Simulation summary

## Ga₂Nb₃Ru₃ (space group No. 160)
DFT (PBEsol) results
density of states N(E) averaged over approximately E_F ± 0.2 eV: 0.739 states/eV per atom